Calculated properties

Ga9Ni2Sr (P6/mmm, No. 191); HSE12s; density of states within about 0.4 eV of the Fermi level: 0.275 states/eV per atom